Within r2SCAN+rVV10 with HSE06 band edges, F incorporated on the Te sublattice (F_Te) in ZnBeTe2 in Pmn21, #31 (site 2a at 0 0.39 0.27, in the growth that favours it most) is found to have a defect formation enthalpy with the Fermi energy at midgap of 2.82 eV.